Calculated properties

Task: estimate the HISS result for a near-interface Zn vacancy in an a-HfO<sub>2</sub>/a-InGaZn<sub>4</sub>O<sub>7</sub> stack (distance from interface 1 into the amorphous InGaZn<sub>4</sub>O<sub>7</sub>: 2.2 Å) (remark: one site in one model; the defect moves or rebonds away from this site; includes a wider rearrangement of the stack; the same calculation in HSE06 missed its lab check).
Answer: E(+2/+1) − E<sub>V</sub>, with E<sub>V</sub> of amorphous InGaZn<sub>4</sub>O<sub>7</sub> 1.67 eV and E(+1/-2) − E<sub>V</sub>, with E<sub>V</sub> of amorphous InGaZn<sub>4</sub>O<sub>7</sub> 1.99 eV